First-principles data

formula	case	method	remark	result
Ru_3 adsorbed on the (2×1) O/W(110) surface with 0.50 ML O in triply coordinated sites	putative global minimum, including any reaction with the surface	r²SCAN+rVV10	this method missed its lab check; it reacts with the surface, and a lower structure may well be missing	E_b/n relative to isolated adatoms (positive = attractive) 0.73 eV; per-atom energy with the bulk metal as zero 0.97 eV; per-atom atomisation energy of the adsorbed cluster into gas-phase atoms, leaving the clean slab 5.70 eV
decomposition of surface-bound MoI₂ to surface-bound MoI and I on Mo(110) with 10.7 coadsorbed N atoms per nm²	surface cell area 1.12 nm²	RPBE//rev-vdW-DF2	this method puts whole depositions too far uphill; the surface itself rearranges; the layer rearranges into a lower form than its reference; the layer has a lower arrangement that the search missed	reaction energy for separately adsorbed reactants and products -0.06 eV
amorphous InGaZnO_x (In/Ga/Zn molar ratio 3/1/2)	10 O atoms (those within 4 Å of the defect) at an O vacancy holding one H (charge -1; as H on metal; the missing O was bonded to 2 In and 1 Ga; nearest metals Ga at 1.8 Å, In at 2.2 Å, In at 2.4 Å, Ga at 3.4 Å and Zn at 3.5 Å)	r²SCAN	not checked against measurements; a learned potential made the glass; it may ionize in a larger cell; metals trap two of the electrons, and in HSE06 such forms are almost never as stable as charge +1; without the cell's charged background, about 0.2 eV higher per unit of positive charge	average initial-state O 1s core-level binding energy shift relative to the same atoms in the defect-free structure -0.22 eV
Y in place of Zr paired with a vacancy of O at the 180° domain wall on (100) in polar orthorhombic (Pca21) ZrO2	with the tetragonal pattern reversed and the polar layers in register, charge +1, defect at (0, 0, 0) and (-0.25, -0.25, 0.25) of the non-polar parent's cell, 3-fold O site, one defect per 51 Å² of wall, wall moving with oxygen crossing the cation plane	LDA on r²SCAN+rVV10 geometries	not checked against measurements; the wall slides freely from some places; uncorrected for its images' field, which can attract the wall	ΔE_barrier for the DW to pass the defect, overall, easier direction 1.120 eV; overall migration barrier of the domain wall past the defect in the harder direction 1.165 eV